According to derived from r²SCAN and from AFQMC on cohesion (with the RPA's size correction), ScAlO3 (scandium aluminate) (space group No. 63) has a cohesive energy per volume by AFQMC of 0.736 eV/Å³.
According to derived from r²SCAN and from AFQMC on cohesion (with the RPA's size correction), BeCN2 (space group No. 9) has a cohesive energy per volume by AFQMC of 0.773 eV/Å³.
According to derived from r²SCAN and from AFQMC on cohesion (with the RPA's size correction), bridgmanite (magnesium metasilicate) has a cohesive energy per volume by AFQMC of 0.718 eV/Å³.
At the derived from r²SCAN and from AFQMC on cohesion (with the RPA's size correction) level, LiNbO3-type magnesium titanate (space group No. 161) shows a cohesive energy per volume by AFQMC of 0.597 eV/Å³.